Computed values

With r2SCAN+U+rVV10, we obtain for triclinic MnHg₂NaCl₈ (space group P1̄) an effective mass of electrons of 3.40 m0.
With r2SCAN+rVV10, we obtain for tetragonal Bi₂AuSm (space group P4/nmm) a Bi 6p PDOS per atom integrated over occupied states of 3.4 and a DOS-weighted average of E − E_F over occupied Bi 6p states of -2.95 eV.
With HSE06, we obtain for monoclinic SnInZnCl₅ (space group C2/c) a theoretical smallest direct gap of 3.91 eV, a theoretical band-gap energy (incl. SOC) of 3.71 eV and a theoretical lowest direct bandgap including spin-orbit interaction of 3.86 eV.
With r2SCAN+rVV10, we obtain for antimony-121 Mössbauer spectra of monoclinic ScTl₃Sb₂Te₆ (space group C2/m) a chemical isomer shift of antimony with respect to InSb of -6.56 mm/s, a signed quadrupole coupling constant (QCC) of Sb of 0.86 mm/s, a zz component of the Sb electric-field-gradient tensor in its principal axis system of -1.96 ×10²¹ V/m² and an asymmetry parameter of the electric field gradient at Sb of 0.05.